DFT results

SnSi4C3Ge2 (space group Cm), neutral silicon-site vacancy (VSi) (site 2 of 4), vs. pure elements, 30 atoms/cell
functional: AM05
remark: doubtful: it includes the strain energy of another functional's geometry
formation energy: 0.06 eV

BiSb3S3Te3 (space group P1), neutral lithium interstitial (Li_i), vs. pure elements, 30 atoms/cell
functional: PBE+D3(BJ)
formation energy: -0.87 eV

RuRh (space group R-3m), neutral ruthenium-site vacancy (VRu), 32-atom supercell, Ru-rich conditions
functional: TPSS
remark: doubtful: it includes the strain energy of another functional's geometry
formation energy: 2.54 eV

Mg6Zn2BN (space group P4/mmm), neutral zinc-site vacancy (VZn), vs. pure elements, 40 atoms/cell
functional: PBE
formation energy: 0.34 eV

Cu3TeS3Cl (space group R3m), neutral tellurium-site vacancy (VTe), vs. pure elements, 32 atoms/cell
functional: r2SCAN
formation energy: 1.79 eV

1T-PtSe2, neutral platinum-site vacancy (VPt), Pt-rich chemical potentials, 27 atoms per supercell, biaxial ε∥ = +1.5% in (0001)
functional: PBE+D3(BJ)
formation energy: 2.15 eV

GaAlSbAs (space group R3m), neutral aluminum self-interstitial (Al_i), vs. pure elements, 28 atoms/cell
functional: r2SCAN
formation energy: 2.59 eV

SnSi2Ge3 (space group Cm), neutral tin antisite on the silicon site (SnSi) (next to 2 Ge, 1 Si and 1 Sn), vs. pure elements, 36 atoms/cell
functional: PBEsol
formation energy: 0.23 eV

NbTi3Si4 (space group Pmmm), neutral Ti vacancy (site 3 of 3), 32-atom cell, from the pure elements
functional: PBEsol
remark: doubtful: it includes the strain energy of another functional's geometry
formation energy: 2.25 eV

Sc3In2N5 (space group C2/m), neutral N vacancy (next to 4 In and 2 Sc), 30-atom cell, from the pure elements
functional: PBE
formation energy: 1.78 eV

Fe2CoPdNi4 (space group Pmmm), neutral nickel antisite on the iron site (NiFe), vs. pure elements, 32 atoms/cell
functional: PBEsol
formation energy: 0.40 eV

Fe7Co (space group Im-3m), neutral iron-site vacancy (VFe) (next to 8 Fe), 32-atom supercell, Fe-rich conditions
functional: PBE
formation energy: 2.07 eV